{"compound": "dried amorphous SiO2 substrate with exposed, strained silicon sites and 1.4 × 10¹⁴ free OH groups per cm²", "system": "N atom (in C9H24N3Zr; bonded to 2 C and Zr; N-C 1.44 to 1.45 Å, N-Zr 2.04 Å) of reacted Zr(NEtMe)4 (split into C9H24N3Zr (on O and Si) and C3H8N (on Si)), adsorbate coverage of 0.69 per nm²", "method": "PBEsol ΔSCF on r2SCAN+rVV10 geometries", "remark": "not checked against measurements; one small patch, and a learned potential made the glass; the surface is metastable, as it has a lower form; other products may be lower", "core-level N 1s binding-energy shift (relative to N bonded to 2 C and Zr in gaseous Zr(NEtMe)4) [eV]": 0.24}